With r2SCAN, we obtain for P_C in CaC2-type yttrium dicarbide (1 of 16 replaced) a substitution energy E_sub of 0.70 eV.
With MS-B86bl, we obtain for the (10-11) facet of Au-Ag-Ga compound Au3Ag3Ga (No. 176) (d_slab = 7.6 Å) a density of states within about 0.2 eV of the Fermi energy of 0.406 states/eV per atom.